Calculated properties

We ran r2SCAN on NaPb3PmO5 in P-1 (remark: 4f moments left out) and found that its magnetic moment is 0.0 μ_B/atom.

When I-Cu2WS4 is calculated with r²SCAN+rVV10, the magnetic moment is 0.0 μ_B/atom.

When Ni4Sb3Te2 in R-3m is calculated with r2SCAN, the magnetic moment is 0.0 μ_B/atom.

When WC-type TaAs is calculated with PBEsol, the magnetic moment is 0.0 μ_B/atom.

When Hf3O4H4 in P2/c is calculated with r2SCAN, the magnetic moment is 0.0 μ_B/atom.

We ran r²SCAN+rVV10 on SiTeS4 in C2/m and found that its magnetic moment is 0.0 μ_B/atom.

We ran r2SCAN on Fe3Ni24Si5 in Pm-3m and found that its magnetic moment is 0.6 μ_B/atom.

We ran r²SCAN+U on Fe3GaO6 in R32 and found that its magnetic moment is 0.0 μ_B/atom.